Calculated properties

amorphous Hf63Y27Si10 oxide; r²SCAN with HSE06's shift (remark: a learned potential made the glass); calculated Tauc optical gap: 5.62 eV; n (λ = 633 nm): 2.008
melt-quenched amorphous hafnium magnesium oxide (Hf$_{0.84}$Mg$_{0.16}$O$_{1.84}$); r²SCAN with HSE06's shift (remark: a learned potential made the glass); calculated Tauc optical gap: 5.52 eV; n (λ = 633 nm): 2.057
melt-quenched amorphous ITZO (In:Sn:Zn = 76:14:10); r²SCAN with HSE06's shift (remark: a learned potential made the glass); n (λ = 633 nm): 2.125
amorphous Sn44In21Al20Ga15 oxide; r2SCAN (remark: a learned potential made the glass); static dielectric constant: 14.1
melt-quenched amorphous HZO (Hf:Zr = 55:45); r2SCAN (remark: a learned potential made the glass); static dielectric constant: 20.4
melt-quenched amorphous aluminum niobium hafnium oxide (Al$_{0.37}$Nb$_{0.34}$Hf$_{0.29}$O$_{1.985}$); r²SCAN+rVV10 (remark: a learned potential made the glass); mass density: 5.456 g/cm³; Young's modulus of elasticity: 105 GPa; avg. CN of cations: 5.45; bond length averaged over all bonds: 1.967 Å; energy of formation: -3.20 eV atom⁻¹
melt-quenched amorphous Si$_{0.299}$B$_{0.377}$N$_{0.325}$:H (23 at.% H, 1.845 g/cc); r2SCAN (remark: a learned potential made the glass); static dielectric constant: 7.31
melt-quenched amorphous YSiAlON (22.8 at.% Y, 15.8 at.% Si, 2.9 at.% Al, 35.1 at.% O and 23.4 at.% N); r²SCAN+rVV10 (remark: a learned potential made the glass); mass density: 4.308 g/cm³; Young's modulus of elasticity: 120 GPa; avg. CN of cations: 5.21; bond length averaged over all bonds: 2.125 Å; energy of formation: -2.69 eV atom⁻¹
melt-quenched amorphous IGZO (Zn:In:Ga = 43:33:24); r²SCAN with HSE06's shift (remark: a learned potential made the glass); n (λ = 633 nm): 2.069
melt-quenched amorphous aluminum barium oxide (Al$_{0.53}$Ba$_{0.47}$O$_{1.265}$); r²SCAN with HSE06's shift (remark: a learned potential made the glass); calculated Tauc optical gap: 4.83 eV; n (λ = 633 nm): 1.752
melt-quenched amorphous hafnium yttrium tantalum oxide (Hf$_{0.45}$Y$_{0.31}$Ta$_{0.24}$O$_{1.965}$); r2SCAN (remark: a learned potential made the glass); static dielectric constant: 20.6
melt-quenched amorphous aluminum zinc indium oxide (Al$_{0.35}$Zn$_{0.35}$In$_{0.3}$O$_{1.325}$); r2SCAN (remark: a learned potential made the glass); static dielectric constant: 11.6
melt-quenched amorphous Se-Si (26 at.% Si, balance Se); r²SCAN+rVV10 (remark: a learned potential made the glass); mass density: 3.477 g/cm³; Young's modulus of elasticity: 12.5 GPa; mean coordination number: 2.52; bond length averaged over all bonds: 2.303 Å; energy of formation: -0.306 eV atom⁻¹
melt-quenched amorphous aluminum hafnium titanium oxide (Al$_{0.42}$Hf$_{0.42}$Ti$_{0.16}$O$_{1.79}$); r²SCAN with HSE06's shift (remark: a learned potential made the glass); calculated Tauc optical gap: 4.47 eV; n (λ = 633 nm): 1.984
melt-quenched amorphous Ge-Te-Sb-Se (31 at.% Te, 14 at.% Sb and 11 at.% Se, balance Ge); r²SCAN with HSE06's shift (remark: a learned potential made the glass); n (λ = 1550 nm): 4.860
melt-quenched amorphous hafnium aluminum tantalum oxide (Hf$_{0.36}$Al$_{0.34}$Ta$_{0.3}$O$_{1.98}$); r²SCAN+rVV10 (remark: a learned potential made the glass); mass density: 7.404 g/cm³; Young's modulus of elasticity: 136 GPa; avg. CN of cations: 5.74; bond length averaged over all bonds: 1.988 Å; energy of formation: -3.32 eV atom⁻¹